SevenNet-l3i5 (machine-learned potential) run on RuB [P63/mmc], (10-10) surface, 9.8 Å film finished: surface formation energy = 2.21 J/m^2
r²SCAN run on YbNiAl (10-10) surface [P-62m], 5.7 Å slab (remark: doubtful) finished: surface formation energy = 1.37 J/m^2
SOGGA11 run on TiSn2PtSe8 [P2/m], neutral Se monovacancy (next to 1 Sn and 2 Ti), 24 atoms/cell finished: density of states within about 0.4 eV of the Fermi energy = 0.206 states/eV per atom
r2SCAN+D3(BJ) run on Ba3InSe4Br [Fmmm], Sb substitutional on Se, on 1 of 16 sublattice sites finished: total magnetic moment per cell = 1 μ_B, maximum local spin moment = 0.293 μ_B
r²SCAN run on PdNi4 (100) surface [C2/m], 10.8 Å slab (remark: doubtful: it includes the strain energy of another functional's geometry) finished: surface formation energy = 2.05 J/m^2
GGA-PBEsol run on YMn2Si (11-20) surface [R3m], 7.7 Å slab (remark: doubtful) finished: work function φ = 4.05 eV
HISS run on Sb2Te5, neutral Sb-on-Te antisite defect (4-fold site) in a sheet, 35 atoms/cell finished: calculated max. energy gap near EF = 0.952 eV, maximum local spin moment = 0.110 μ_B
OFR2 run on Y8Si5As [I-4], neutral Y monovacancy (site 1 of 2), supercell size: 28 atoms, reference: pure elements (remark: doubtful: it includes the strain energy of another functional's geometry) finished: E_form = 2.80 eV
r²SCAN run on BaAg3Te3 [R-3], Se substitutional on Te, on 1 of 12 sublattice sites finished: ΔE_sub = -0.20 eV
HSE12 run on BeCd3S2Te2 [R3m] finished: effective mass of electrons = 0.17 m0
PET-OMat-S (machine-learned potential) run on Ta3TiC2Sn2 (11-20) surface [P3m1], 6.4 Å slab finished: surface formation energy = 1.95 J/m^2
HSE run on Sr2Cu2Zn [Immm], (100) surface, 6.3 Å film (remark: doubtful: it includes the strain energy of another functional's geometry) finished: surface formation energy = 0.65 J/m^2
HSE run on Ta3Nb3Pt2 [R32], (10-10) surface, 6.3 Å film (remark: doubtful: it includes the strain energy of another functional's geometry) finished: surface formation energy = 2.79 J/m^2
AM05 run on TiAuAl [I4mm], Pb substitutional on Al, on 1 of 9 sublattice sites finished: density of states within about 0.4 eV of the Fermi energy = 0.632 states/eV per atom
HSE run on LaAu9Zn3 [P-1], neutral Zn-on-Au antisite defect (12-fold site), 26 atoms/cell finished: density of states within about 0.4 eV of the Fermi energy = 0.298 states/eV per atom
GGA-PBEsol run on BaPd2Ge [P63/mmc] finished: C33 = 94.33 GPa, C44 = 12.52 GPa, VRH Poisson's ratio = 0.343, longitudinal wave speed cL in a polycrystal = 3.614 km s⁻¹, polycrystalline shear wave velocity = 1.766 km s⁻¹, θD from the mean sound velocity = 208.2 K
r²SCAN run on NiSnBi, (11-20) film, ~8 Å thick, indexed on the ordered crystal's axes, outermost Sn replaced by Sb (remark: doubtful) finished: density of states within about 0.2 eV of the Fermi energy = 0.414 states/eV per atom
LDA run on V3P [Pm-3n] (remark: doubtful: the average over energy may be far from the value at the Fermi level itself, and can even change the other way) finished: density of states within about 0.4 eV of the Fermi energy = 0.820 states/eV per atom
HSE run on Cd8SSeTe6 [Cm], neutral Cd-on-Te antisite defect (site 6 of 6), supercell size: 32 atoms, reference: pure elements (remark: doubtful: it includes the strain energy of another functional's geometry) finished: E_form = 3.34 eV
MACE-MPA-0 (machine-learned potential) run on Ta5Mo3 [P4/mmm] finished: lowest zone-centre optic mode frequency (negative when imaginary) = 47.53 cm-1
GGA-PBEsol run on triiron aluminide [Cmcm] finished: density of states within about 0.4 eV of the Fermi energy = 0.893 states/eV per atom, spin polarization near EF = -12.33 %, maximum local spin moment = 2.139 μ_B [expt.: Fe3Al (Fm-3m): ordered moment = 2.14 μB (for Fe, Fe I site)]
GGA-PBEsol run on Nb2RhCo [P4/mmm] finished: E_f = -0.25 eV atom⁻¹
r2SCAN+rVV10 run on Rb3FeO3 [C2/m] finished: maximum local spin moment = 3.681 μ_B
HISS run on In4NP3, (11-20) film, about 10 Å thick finished: electron affinity χ = 4.21 eV